{"formula": "V4Rh4ZnIn3", "sg": "I4mm", "xc": "r²SCAN", "remark": "doubtful: the cell and its end members may not have kept one structure", "alloy formation enthalpy from the P4/nmm parent compounds VRhZn and VRhIn [meV/atom]": 14.20}